Computed values

## tetragonal Cr5 Mg1 Se8 in I-4m2
DFT (LDA) results
density of states within about 0.4 eV of the Fermi level: 0.313 states/eV per atom
spin polarisation near the Fermi level: 97.69 %
largest spin moment on one atom: 3.567 μB